First-principles data

Task: estimate the MS-PBEl result for Sn2MgSr5O [Cm] (remark: doubtful: it includes the strain energy of another functional's geometry).
Answer: mixing enthalpy with respect to P-3m1 Sr6Sn2O and P-3m1 Mg6Sn2O -15.88 meV per atom